DFT results

[r²SCAN ΔSCF on HSE06 geometries] Al2O3 film on the Al0.25Ga0.75N(0001) substrate, N atom (bonded to 3 Ga at 1.97 to 2.02 Å and 1 Al at 2.04 Å; 2.6 Å from the defect's centre; 0.7 Å into the Al0.25Ga0.75N from the interface at the N face (000-1) of Al0.25Ga0.75N) at an O vacancy (charge +2; 1.1 Å into the amorphous Al2O3 from the interface at the N face (000-1) of Al0.25Ga0.75N) in a stack (remark: atoms' shifts narrowly missed their lab check; one small model of the interface; the glass has partly ordered; includes a wider rearrangement of the stack; not converged with the cell's size): core-level N 1s binding-energy shift (relative to the mean line inside the Al0.25Ga0.75N without the defect) = 0.53 eV
[LAK on r²SCAN geometries] indium zinc oxide (amorphous, 5 In per 1 Zn), In atom (bonded to 4 O; 3.72 Å from the defect) at an O vacancy (charge 0; the missing O was bonded to 3 In; nearest metals In at 1.9 Å, In at 2.5 Å, In at 2.5 Å, In at 3.1 Å and In at 3.3 Å) (remark: such values missed their lab check, which had only other elements; a learned potential made the glass; it may ionize in a larger cell): quadrupole coupling C_Q of ¹¹⁵In = -146 MHz
[LAK on r²SCAN geometries] InGaZnO4 quenched into the amorphous state at 3 K ps⁻¹, Ga atom (bonded to 4 O; 1.87 Å from the defect) at an O vacancy (charge +2; the missing O was bonded to 2 Ga and 1 Zn; nearest metals Ga at 1.9 Å, Ga at 2.0 Å, Zn at 2.7 Å, Zn at 2.8 Å and Zn at 3.2 Å) (remark: such values missed their lab check; a learned potential made the glass): quadrupole coupling C_Q of ⁷¹Ga = 24.7 MHz
[DD-PBE0 on HSE06 geometries] 4H-SiC in P63mc, O_i defect, 4H polytype, charge -1, spin 1/2, about Cs symmetry, nucleus: Si with 4 C at 1.87 to 1.89 Å, 2.73 Å from the atom with the most spin, mean of 2 alike (remark: this charge is never the stable one; probably depends on the cell's size; rough, as it's sensitive to the k-mesh; the isotropic part lacks core polarization): isotropic ²⁹Si hyperfine coupling a = -18.7 MHz, axial ²⁹Si hyperfine coupling b (A∥ = a + 2b) = -1.72 MHz
[ωB97M-V//ωB97X-D3(BJ)] electron-induced dipolar dissociation (DD) of an isolated CdH molecule into Cd⁺ and H⁻ (remark: not checked against measurements): thermochemical threshold energy at 0 K = 8.85 eV
[harmonic transition-state theory on optB88-vdW//rev-vdW-DF2] reaction Ir(EtCp)(cod)* → Ir(EtCp)* + cod* on Ir(211), cod: 1,5-cyclooctadiene (remark: the same calculation in rev-vdW-DF2 missed its lab check on barriers; the barrier may be far too high, as the path may not begin at the reactant's lowest pose; the saddle is mainly another motion than the bond's breaking): log10 of the forward rate constant in s⁻¹ (200 °C) = -22.2, log10 of the forward rate constant in s⁻¹ (300 °C) = -15.6, log10 of the forward rate constant in s⁻¹ (400 °C) = -10.9, log10 of the backward rate constant in s⁻¹ (300 °C, per site at unit coverages) = -30.9, log10 of the reaction probability per collision from the gas (300 °C) = 0.0
[PBEsol + transition-state theory with r²SCAN vibrations] surface V_Si on Ta2Si(110) (CuAl2 prototype, Si/Ta termination), most stable bulk-truncated termination (remark: the same calculation in r2SCAN missed its lab check on pure metals' adatoms; its lowest form is Ta vacancy plus Ta on Si's site; this ideal face wouldn't be stable in equilibrium): log10 of the defect's own diffusion coefficient in cm²/s at 300 °C (across [001]) = -18.8, log10 of the surface mass-transport diffusivity δD in cm³/s at 100 °C (across [001], stoichiometric crystal) = -53.5, log10 of the surface mass-transport diffusivity δD in cm³/s at 300 °C (across [001], stoichiometric crystal) = -37.8, log10 of the surface mass-transport diffusivity δD in cm³/s at 400 °C (across [001], stoichiometric crystal) = -33.4
[B2GP-PLYP-D3(BJ)//ωB97X-D3(BJ)] the gas-phase dissociative electron attachment e⁻ + SiEt(OMe)3 → SiEt(OMe)2⁻ + OCH3 (remark: not checked against measurements): thermochemical threshold energy at 0 K = 4.16 eV
[HSE06//r²SCAN+rVV10] GaN(0001), with OH on three in four of the top Ga atoms and H2O on the rest, after replacing 2.9 OH per nm² by Cl, removal of one surface atom as GaCl3(g), 1.05 nm² cell (remark: not checked against measurements; an upper bound; the polar slab has an unscreened field; the starting surface has a lower form): removal energy (at the easiest site found, with any ligands taken from the surface) = 5.97 eV
[r²SCAN] beta-Si3N4, (C_Si + Va_N) complex, energetically preferred configuration in each charge state (remark: not checked against measurements): transition level above valence band (+1/0) = 2.45 eV, pressure coefficient of the transition level's height above the valence band (+1/0) = 1 meV/GPa, pressure coefficient of the transition level's depth below the conduction band (+1/0) = 13 meV/GPa
[r²SCAN + T-matrix and Boltzmann transport] Ge, Fe_i defect, defect conc. 1E20/cm3, q = +1, 3 unpaired e⁻, excl. free-carrier scattering (remark: this method missed its lab check on dopants that give free carriers; leaves out scattering by the defect's spin or reorientation; rough, as its electronic state depends on the k-points; rough, as an atom is too loosely held to be harmonic): reduction of the lattice thermal conductivity at 300 K = 45 %, added thermal resistivity at 300 K = 14 m K/kW
[PBEsol on rescaled r²SCAN geometries] Al3 Ti1 in I4/mmm, cleavage along the (110) plane, D022 structure, cut between atomic planes 1.35 Å apart, with Al outermost on one side and Ti and Al on the other (remark: not checked against measurements; may be of another magnetic state): rigid work of separation (both faces together, unrelaxed) = 4.14 J/m², peak traction (in rigid separation, estimated at r2SCAN's peak opening) = 25.0 GPa
[HSE06-D3(BJ)//r²SCAN+rVV10 with a ωB97M-V cluster correction] α-cristobalite SiO2(101) slab terminated by 4.9 single Si–OH groups per nm² of surface, etch step (*O)3Si(OCH3) + HCl(g) → (*O)3SiCl + CH3OH(g) (HCl replacing OCH3), lateral cell size: 1.63 nm² (remark: r2SCAN+rVV10 missed its lab check on barriers): activation barrier (from the adsorbed state) = 1.16 eV, transition-state energy (relative to the separated reactants) = 0.76 eV, reverse barrier (from the adsorbed products) = 0.81 eV
[r²SCAN + spin-orbit coupling + Boltzmann transport with a constant mean free path] Cu1 Hf4 Si4 in C2/m, r²SCAN geometry, b < c < a setting (remark: the same calculation in r2SCAN missed its lab check): apparent carrier density from the size of the mean Hall coefficient at 295 K = 0.940 ×10²² cm⁻³, Hall mobility at 295 K per nm of mean free path = 3.06 cm²/(V s)
[r²SCAN+rVV10] B1-phase GaN with Zn occupying 12.5% and Hf occupying 12.5% of cation sites, fully relaxed, single Ga36Zn6Hf6N48 SQS: effective coordination number of N = 5.8, mean bond length of N = 2.132 Å
[PBE0-D3(BJ)//ωB97X-D3(BJ)] gaseous Zr(OMe)2, name: dimethoxozirconium (remark: not checked against measurements): anion vertical detachment energy = 0.56 eV
[r²SCAN] polar orthorhombic HfO2 in Pca21, Y_Hf defect, total magnetization (μB): 1 for q = 0, 0 for q = -1 (remark: the same atoms are lower as another defect; such energies were too low in their lab check): vertical emission energy if radiative (electron capture at charge 0) = 3.97 eV, vertical photoionization energy (hole release from charge 0) = 0.97 eV
[B2GP-PLYP-D3(BJ)//ωB97X-D3(BJ)] gas-phase dissociative ionization e⁻ + Si(CH2Ph)(OMe)3 → Si(OMe)3⁺ + CH2Ph + 2 e⁻ (remark: not checked against measurements; spin-contaminated): thermochemical threshold energy at 0 K = 9.71 eV
[r²SCAN] Hf0.5Zr0.5O2:Mg (Pca2₁, 3.12% cation-site substitution, 1.56% of O sites vacant for charge balance), ε = -3% (biaxial), (001) film, Zr16Hf15MgO63 SQS supercell, uniform P reversal, oxygen moving across the cation planes via a Pbcm structure (remark: not checked against measurements): switching barrier = 115.1 meV per formula unit, energy of the reversed state relative to the start, with the dopants left in place = 0.9 meV per formula unit, spontaneous polarization (half the charge switched along c) = 65.0 μC/cm²
[binary-encounter-Bethe (BEB) theory on Hartree-Fock orbitals with an ωB97M-V threshold] gaseous InMe(AsH3), name: (arsine)(methyl)indium (remark: not checked against measurements): total electron-impact ionization cross section at 50 eV = 12.9 Å², total electron-impact ionization cross section at 70 eV = 13.0 Å², total electron-impact ionization cross section at 100 eV = 12.3 Å², total electron-impact ionization cross section at 200 eV = 9.45 Å², total electron-impact ionization cross section at 500 eV = 5.50 Å², total electron-impact ionization cross section at 1000 eV = 3.34 Å²
[HSE06 on r²SCAN geometries] amorphous mixed oxide of indium, gallium and zinc in the atomic proportions 1:4:1, In atom (with a share of the trapped electrons; neighbours O at 2.10, 2.12, 2.16 and 2.35 Å; nearest metal Ga at 2.74 Å; 1.77 Å from the defect) at an O vacancy holding one H (charge -1; as H on metal; the missing O was bonded to 1 In and 2 Ga; nearest metals Ga at 1.7 Å, In at 1.8 Å, Ga at 2.3 Å, Ga at 3.2 Å and Ga at 3.3 Å) (remark: such values missed their lab check, which had only other elements; a learned potential made the glass; metals trap two of the electrons, and in HSE06 such forms are almost never as stable as charge +1): quadrupole coupling C_Q of ¹¹⁵In = -154 MHz, field-gradient asymmetry η = 0.57
[r²SCAN] gallium zinc oxide (amorphous, 5 Ga per 1 Zn), Ga atom (bonded to 4 O; 3.28 Å from the defect) at an O vacancy (charge 0; the missing O was bonded to 3 Ga; nearest metals Ga at 1.6 Å, Ga at 1.6 Å, Ga at 2.3 Å, Ga at 3.3 Å and Ga at 3.7 Å) (remark: not checked against measurements; a learned potential made the glass; with the core hole its sign may differ): initial-state Ga 1s binding-energy shift (relative to its element's mean in the defect-free film) = 0.24 eV, initial-state Ga 1s binding-energy shift (relative to the same atom without the defect) = 0.07 eV
[optB88-vdW//rev-vdW-DF2] the reaction H2* → 2 H* on Co/Si-terminated CoSi2(110) (remark: the same calculation in rev-vdW-DF2 missed its lab check): activation barrier from the adsorbed reactant = 0.25 eV, energy of the transition state relative to the gas-phase reactant = -0.12 eV
[LDA] HfO2:La (Pca2₁, 6.25% cation-site substitution, 1.56% of O sites vacant for charge balance), (111) film, εxx = εyy = 0%, single SQS cell (Hf30La2O63) (remark: not checked against measurements): lattice constant a = 5.207 Å, lattice constant b = 5.004 Å, lattice constant c = 5.048 Å
[HSE06 on r²SCAN geometries] amorphous mixed oxide of indium, gallium and zinc in the atomic proportions 2:1:1, Zn atom (bonded to 4 O; 3.52 Å from the defect) at an O vacancy (charge +2; the missing O was bonded to 2 In, 1 Ga and 1 Zn; nearest metals In at 2.1 Å, Zn at 2.4 Å, Ga at 2.4 Å, In at 2.7 Å and In at 3.5 Å) (remark: such values missed their lab check; a learned potential made the glass; the structure isn't a minimum in HSE06): quadrupole coupling C_Q of ⁶⁷Zn = -21.6 MHz
[PBE0-D3(BJ)/SMD//B3LYP-D4] aqueous cleavage of the Si-O bond of Si(CH3)3-OSi(OH)3 (a cluster model of a silylated oxide or low-k film) by H3PO4 with H3O⁺, reactants plus 3 explicit H2O, preformed etchant complex conc. 1 M, direct non-adduct route (remark: this method missed its lab check; the change with temperature is unreliable): log10 of the Eyring rate per bond in s⁻¹ (80 °C, 1 mol/L of preassociated etchant) = -3.5, log10 of the Eyring rate per bond in s⁻¹ (160 °C, 1 mol/L of preassociated etchant) = -2.3
[PBE0-D3(BJ)//ωB97X-D3(BJ)] the gas-phase ion-pair formation e⁻ + TiCl3(OH) → TiCl2(OH)⁺ + Cl⁻ + e⁻ (remark: not checked against measurements): thermochemical threshold energy at 0 K = 8.85 eV
[r²SCAN with a full core hole] amorphous In-Ga-Zn oxide (In:Ga:Zn = 2:1:2), O atom (neighbours Zn at 1.94 Å (which has 4 O), Ga at 1.96 Å (5 O), Zn at 2.03 Å (6 O), Zn at 2.07 Å (5 O)), defect-free, quenched sample 3, 1 eV broadening, energy scale calibrated to ZnO's measured peak (remark: such values missed their lab check; a learned potential made the glass): onset of the O K-edge absorption (where the cross-section reaches 0.25 Mb) = 532.50 eV, centroid of the O K-edge absorption (over 528 to 548 eV) = 538.71 eV, peak energy of the O K-edge absorption (1st of 2 peaks) = 534.8 eV, peak energy of the O K-edge absorption (2nd of 2 peaks) = 539.8 eV
[r²SCAN+rVV10] RuCp2 adsorbed on fluorinated wurtzite ZnO(10-10), with 11.9 F per nm², associative (non-dissociative) adsorption at 0.75 nm⁻² (remark: the surface is metastable, as it has a lower form; a bond of the surface opens): shortest bond from adsorbate Ru to surface Zn = 2.60 Å, largest change in Ru-C bond length on adsorption = 0.052 Å, largest change in C-C bond length on adsorption = 0.011 Å
[LDA on r²SCAN+rVV10 geometries] Si in place of Hf at the 180° domain wall on (100) in polar orthorhombic (Pca21) Hf0.5Zr0.5O2, with the tetragonal pattern kept and the polar layers in register, cations ordered in planes that alternate along c, charge 0, defect at (0, 0, 0) of the non-polar parent's cell, one defect per 51 Å² of wall, wall moving with oxygen staying in its cation tetrahedron (remark: not checked against measurements; the defect partly reverses its neighbours; the wall slides freely from some places; the fixed cell favours places midway through a step; depends on the cell's width): highest overall climb for the wall to pass the defect (easier direction) = 0.705 eV, highest overall climb for the wall to pass the defect (harder direction) = 0.724 eV
[transition-state theory with Eckart tunneling on r²SCAN-D4//ωB97X-D3(BJ)] gas-phase reaction HfCpCl3 + Si(OH)(OSiH3)3 → Hf(OSi(OSiH3)3)Cl3 + CpH, second reactant: a molecular model of a lone silanol; surface modeled: silica (remark: not checked against measurements; another of the model's groups binds in the highest saddle, which may lie too low): log10 of the rate constant in cm³ molecule⁻¹ s⁻¹ (100 °C, high-pressure limit) = -23.5, log10 of the rate constant in cm³ molecule⁻¹ s⁻¹ (200 °C, high-pressure limit) = -22.5, log10 of the rate constant in cm³ molecule⁻¹ s⁻¹ (300 °C, high-pressure limit) = -21.8, log10 of the rate constant in cm³ molecule⁻¹ s⁻¹ (400 °C, high-pressure limit) = -21.2
[transition-state theory on optB88-vdW//r²SCAN+rVV10] Si(100)-(2×1) with H-Si-Si-H surface dimers (one H per dimer atom), reaction EtOH → OEt* + H* (by O-H scission, opening one of the surface's Si-Si bonds; EtOH = ethanol), supercell area 1.18 nm², p_gas = 10 Pa (remark: r2SCAN+rVV10 missed its lab check on sticking probabilities): log10 of the net rate per site in s⁻¹, ignoring competing reactions (150 °C) = -8.4, log10 of the net rate per site in s⁻¹, ignoring competing reactions (250 °C) = -6.7, log10 of the net rate per site in s⁻¹, ignoring competing reactions (350 °C) = -5.6, log10 of the net rate per site in s⁻¹, ignoring competing reactions (450 °C) = -4.9